Calculated properties

- Cr single atom + V_Se(top) in free-standing 1T-HfSe2 monolayer, where it lands from above, in a periodic sheet of 47 atoms: HSE06+rVV10 on r2SCAN+rVV10 geometries HOMO energy relative to the vacuum level on the atom's side -4.86 eV, LUMO energy relative to the vacuum level on the atom's side -4.60 eV
- Au single atom + V_S(top) in free-standing 1T-SnS2 monolayer, where it lands from above, in a periodic sheet of 47 atoms: r2SCAN+rVV10 (remark: the spin state depends on the k-mesh) HOMO energy relative to the vacuum level on the atom's side -5.17 eV, LUMO energy relative to the vacuum level on the atom's side -5.05 eV
- one Ag atom on free-standing monolayer 1H-MoSe2 with a vacancy of one Mo and all its six Se neighbours, where it lands, in a periodic sheet of 74 atoms: HSE06+rVV10 on r2SCAN+rVV10 geometries HOMO energy relative to the vacuum level on the atom's side -5.58 eV, LUMO energy relative to the vacuum level on the atom's side -5.18 eV
- Mo adatom on freestanding h-BN (monolayer) with a four-atom pore, made by removing one N and its three neighbours, with all 6 rim atoms replaced by O, where it lands, in a periodic sheet of 68 atoms: r2SCAN+rVV10 HOMO energy relative to the vacuum level on the atom's side -3.62 eV, LUMO energy relative to the vacuum level on the atom's side -1.38 eV
- one Hf atom on free-standing monolayer 1T-HfS2 with one S vacancy in the upper face, where it lands from above, in a periodic sheet of 47 atoms: HSE06+rVV10 on r2SCAN+rVV10 geometries HOMO energy relative to the vacuum level on the atom's side -5.04 eV, LUMO energy relative to the vacuum level on the atom's side -4.38 eV
- one Ni atom on free-standing monolayer 1H-MoS2 with one S vacancy in the upper face, where it lands from above, in a periodic sheet of 80 atoms: r2SCAN+rVV10 HOMO energy relative to the vacuum level on the atom's side -5.96 eV, LUMO energy relative to the vacuum level on the atom's side -4.60 eV
- single Mo atom on unsupported pristine trigonal-prismatic (1H) monolayer MoS2 at 4% equibiaxial tensile strain, where it lands, in a periodic sheet of 81 atoms: HSE06+rVV10 on r2SCAN+rVV10 geometries (remark: the spin state depends on the k-mesh) HOMO energy relative to the vacuum level on the atom's side -4.93 eV, LUMO energy relative to the vacuum level on the atom's side -4.54 eV
- one cobalt atom on an unsupported, defect-free monolayer of 1H-MoSe2, where it lands, in a periodic sheet of 81 atoms: r2SCAN+rVV10 HOMO energy relative to the vacuum level on the atom's side -4.62 eV, LUMO energy relative to the vacuum level on the atom's side -3.98 eV